When polar orthorhombic (Pca21) HfO2 with Sr on 3.12% of the cation sites and Nb on 6.25% of the cation sites (stress-free, one quasi-random Hf29Nb2SrO64 cell) is calculated with r2SCAN+rVV10, the mean Born effective charge of Nb is 6.17 e, the mean Born effective charge of Hf is 5.23 e, the mean Born effective charge of Sr is 2.64 e and the mean Born effective charge of O is -2.60 e.